First-principles data

When TiO2 with a rutile-type crystal structure ((001)-oriented film under +2% epitaxial strain, I-4 symmetry, axes of the ideal rutile cell, a ≤ b) is calculated with LDA (remark: the same calculation in r2SCAN+rVV10 missed its lab check; its symmetry isn't settled; r2SCAN+rVV10 missed a lab check of how strain shifts anatase's soft mode; undoped rutile TiO2 comes out much too soft), the frequency of the soft mode polarized along a is 108 cm-1, the frequency of the b-polarised soft phonon is 108 cm-1, the frequency of the soft mode polarized along c is 110 cm-1, the fraction of the a-axis ionic permittivity due to the soft mode is 0.31, the soft-mode fraction of the ionic dielectric constant along b is 0.31 and the soft-mode fraction of the ionic dielectric constant along c is 0.99. When the metal atom (of those within 4 Å) whose 1s level changes most at interstitial H (charge +1) in amorphous 2:2:1 indium-gallium-zinc oxide is calculated with LAK ΔSCF on r2SCAN geometries (remark: not checked against measurements; a learned potential made the glass; without the cell's charged background, about 0.2 eV higher per unit of positive charge; some sites include a lasting rearrangement of the glass), the site-averaged Ga 2p CLS (11 Ga sites, site BE minus mean Ga BE in the defect-free film) is 0.40 eV, the Ga 2p BE shift vs. the defect-free film's Ga mean (lowest of 11 Ga sites) is -0.10 eV, the ΔBE(Ga 2p) relative to the Ga mean in the defect-free film (max of 11 Ga sites) is 0.97 eV, the mean Ga 2p binding energy of the 8 sites bound to 4 O minus that of all Ga atoms in the defect-free film is 0.38 eV, the mean Ga 2p binding energy of the 3 sites bound to 5 O minus that of all Ga atoms in the defect-free film is 0.46 eV and the site-averaged In 3d CLS (11 In sites, site BE minus mean In BE in the defect-free film) is 0.24 eV. We ran HSE06 on a substitutional antimony impurity (Sb_{Te}) in trigonal Te (space group P3121) (atoms exchanged with reservoirs of the pure elements) (remark: an unsure finite-size correction; not checked against measurements) and found that its formation energy for EF in the middle of the band gap is 0.07 eV, its most stable charge state with the Fermi level at midgap is -1 e and its defect formation energy at the valence band maximum (q = -1) is 0.43 eV. When the reaction O-H* + O-Hf(C5H5)(NMe2)2* → (O)2Hf(C5H5)(NMe2)* + HNMe2 (later ligand exchange; following O-H* + HfCp(NMe2)3 → O-Hf(C5H5)(NMe2)2* + HNMe2; the grafted Hf is bonded to one O of the surface) on amorphous SiO2 with 4.1 OH per nm² (1.45 nm² cell) is calculated with transition-state theory on r2SCAN+rVV10 (remark: this method missed its lab check on barriers; one patch of a glass that a learned potential made), the log10 of the rate coefficient for crossing the barrier, in s⁻¹, at 100 °C is 9.4, the log10 of the rate coefficient for crossing the barrier, in s⁻¹, at 200 °C is 10.1, the log10 of the rate coefficient for crossing the barrier, in s⁻¹, at 300 °C is 10.5 and the log10 of the rate coefficient for crossing the barrier, in s⁻¹, at 400 °C is 10.9. We ran r2SCAN+rVV10 on the reaction [C6H5N]H* + Hf(NMe2)4 → [C6H5N]Hf(NMe2)3* + HNMe2 (Hf(NMe2)4 = tetrakis(dimethylamido)hafnium) at a full inhibitor layer of aniline (bound by aniline → C6H6N* + ½ H2; 2.6 per nm²) on clean (110) surface of molybdenum (in-plane cell area 1.54 nm²) (remark: not checked against measurements) and found that its transition-state energy relative to the separated reactants is 0.53 eV, its activation barrier relative to the adsorbed state is 1.43 eV, its final-state energy with products adsorbed, relative to reactants at infinite separation is -0.69 eV and its reaction energy from the separated reactants to the separated products is -0.39 eV. When trimethylaluminium adsorbed on a full inhibitor layer of aniline (bound by aniline → C6H6N* + ½ H2; 2.0 per nm²) on bare W(110) (1.48 nm² cell) is calculated with optB88-vdW//r2SCAN+rVV10 (remark: not checked against measurements), the molecular adsorption energy, E(surface + molecule) − E(surface) − E(molecule) is -1.12 eV. When CH3CCHCH* ⟶ CH2CCHCH* + H* at the Si-terminated (011) facet of PtSi (lattice constants b < a < c) is calculated with harmonic transition-state theory on RPBE//rev-vdW-DF2, the log10 k_fwd (s⁻¹) at 200 °C is 0.4, the log10 k_fwd (s⁻¹) at 300 °C is 2.5, the log10 k_fwd (s⁻¹) at 400 °C is 4.0 and the base-10 logarithm of the per-site reverse rate constant in s⁻¹ at 300 °C and unit coverages is -0.4. When a wurtzite-phase AlN(0001) layer between two niobium (110) contacts held at the same potential (single-domain film of 8 cation layers, sharp interfaces, bcc Nb electrodes strained to the film lattice) is calculated with HSE06 band edges on the r2SCAN+rVV10 line-up (remark: this method missed its lab check), the n-type SBH (polarization away from the interface) is 2.28 eV, the Φn (P pointing toward the interface) is 2.84 eV, the hole barrier height for polarization directed away from the interface is 3.41 eV and the hole SBH at the interface on the head side of the polarization vector is 2.85 eV. We ran RPBE//rev-vdW-DF2 on SiCl3I* ⟶ SiCl2I* + Cl* at the Si-terminated (011) facet of IrSi (lattice constants b < a < c) (remark: further bonds break past the saddle) and found that its ETS relative to the gas-phase reactant is 1.24 eV. When Cu on Ga's site in free-standing monolayer GaS is calculated with HSE06 (remark: a charge is only barely stable; such values missed their lab check), the (0/+) CTL above the VBM is 0.04 eV, the (0/+) CTL below the CBM is 3.20 eV and the vacuum-referenced (+1/0) charge transition level is -6.74 eV. When an O atom (bonded to 1 Ga and 2 Zn; 3.58 Å from the defect) at interstitial H (charge +1; as a hydroxyl; nearest metals Ga at 2.4 Å, In at 2.6 Å, In at 2.8 Å, Zn at 2.9 Å and Ga at 3.1 Å) in amorphous InGaZnO4 (cooled at 270 K/ps) is calculated with HSE06 on r2SCAN geometries (remark: such values missed their lab check; a learned potential made the glass), the ¹⁷O QCC (C_Q) is -4.61 MHz. When a complex of a substitutional nitrogen impurity at the oxygen site and a substitutional nitrogen impurity at the oxygen site (N_{O}–N_{O}) in β-Ga2O3 (charge: +1 e, spin: 1/2, sites: O (CN 3, avg. O–Ga 1.87 Å) and O (CN 3, avg. O–Ga 1.87 Å), point group: ~C_2h) is calculated with r2SCAN on HSE06 geometries (remark: this charge is never the stable one), the integrated spin density summed over all Ga sites is 0.09 electrons, the integrated spin density summed over all N sites is 0.74 electrons and the integrated spin density summed over all O sites is 0.17 electrons. When Ti substituting for Al at the Σ3 (111)[1-10] symmetric tilt grain boundary in RhAl with the CsCl structure (substituted for the most compressed Al atom, one solute atom per 0.61 nm² of grain boundary) is calculated with r²SCAN (remark: not checked against measurements), the solute segregation energy, referenced to a substitutional site in bulk RhAl (negative values favour segregation) is -0.18 eV. We ran scalar-relativistic LDA on an isolated system of one neutral bromine atom and one neutral bismuth atom (CM-frame energies, classical scattering off the repulsive wall of the lowest electronic state found) (remark: not checked against measurements) and found that its momentum transfer cross-section σmt at a collision energy of 100 eV is 5.44 Å², its momentum transfer cross-section σmt at a collision energy of 300 eV is 3.47 Å², its momentum transfer cross-section σmt at a collision energy of 1000 eV is 1.97 Å² and its momentum transfer cross-section σmt at a collision energy of 3000 eV is 1.07 Å². We ran HSE06-D3(BJ)//r2SCAN+rVV10 with a CCSD(T) cluster correction on the reaction AsH3(g) + Cl* → AsH2* + HCl(g) (exchange with a surface group; the two bonds swap partners) at a surface Si atom on Cl-covered Si(110) (1.25 nm² cell) (remark: not checked against measurements; includes a rearrangement after desorption; includes the strain of a crowded layer) and found that its largest energy rise from any state to any later state along the reaction coordinate, including product desorption is 3.31 eV. We ran r2SCAN on HSE06 geometries on a complex of a hydrogen interstitial and a substitutional oxygen impurity at the carbon site (H_{i}–O_{C}) in 4H-SiC (4H polytype, charge 0, spin 1/2, on the quasi-cubic site of C, about C1 symmetry, nucleus: O with 2 Si at 1.64 to 1.65 Å, part of the defect, 2.61 Å from the atom with the most spin) (remark: this charge is never the stable one) and found that its ¹⁷O quadrupole coupling constant is -5.76 MHz and its spin density integrated over the atom's Voronoi cell is 0.059 electrons.